crystal  case  method  remark  result
Si(111):H with one H per top Si  etch step (*Si)SiH3 + H(g) → *Si• + SiH4(g) (H• breaking the last Si-Si back bond; once the site has reacted with 2 H2), surface unit cell of 1.15 nm²  HSE06-D3(BJ)//r²SCAN+rVV10  not checked against measurements; its electronic state is in doubt  energy of the adsorbed product state with respect to the separated reactants -1.84 eV; E_des of the gaseous product 0.32 eV
an O vacancy in a stack of amorphous HfO2 between Ru(0001) electrodes  3.3 Å from the electrode's outer plane at interface 1, in the amorphous HfO2, at a site bonded to 3 Hf, 10.5×10¹³ per cm²  HSE06  one site in one model; run without spin; not checked against measurements  formation energy at the metal gate Fermi level, chemical potential from O2 molecules 5.22 eV; O scavenging energy, site to electrode interstitial (negative if favorable) 6.29 eV; energy cost of taking O from this site to the nearer interface (negative = energy gain) 1.73 eV
amorphous In-Zn oxide (In:Zn = 1:3)  In atom (neighbours O at 2.16, 2.18, 2.19, 2.20, 2.24 and 2.45 Å; nearest metal Zn at 2.96 Å; 4.02 Å from the defect) at an O vacancy (charge +1; the missing O was bonded to 1 In and 3 Zn; nearest metals Zn at 1.6 Å, In at 2.1 Å, Zn at 2.1 Å, Zn at 2.5 Å and Zn at 3.1 Å)  r2SCAN  not checked against measurements; a learned potential made the glass; it may ionize in a larger cell; this method's Ga and In couplings were 30 to 70% too small in two measured radicals; the isotropic part lacks core polarization; this form is never the stable one in HSE06  isotropic ¹¹⁵In HFCC 122 MHz; smallest-magnitude principal value of the ¹¹⁵In hyperfine tensor 121 MHz; A_mid(¹¹⁵In) (hyperfine principal value of intermediate magnitude) 121 MHz; principal ¹¹⁵In hyperfine coupling constant of greatest magnitude 122 MHz
the gas-phase dissociative ionization e⁻ + Zr(allyl)Cl3 → ZrCl3⁺ + allyl + 2 e⁻  -  r²SCAN-D4//ωB97X-D3(BJ)  not checked against measurements  thermochemical threshold at 0 K 10.34 eV